According to rev-vdW-DF2, solid Mo(C13H28N3)(NtBu)2Cl (C13H28N3 has SMILES CC(C)N=C([N-]C(C)C)N(C(C)C)C(C)C) (hypothetical P-1 molecular crystal with 2 formula units in the primitive cell, packing taken from the W analog) has a mean r(Mo–Cl) of 2.399 Å, a mean r(Mo–N) of 1.958 Å, a closest intermolecular Cl···H contact of 2.72 Å, a shortest intermolecular H···H distance of 2.23 Å, a closest intermolecular C···H contact of 2.90 Å and a closest intermolecular Mo···C contact of 4.33 Å.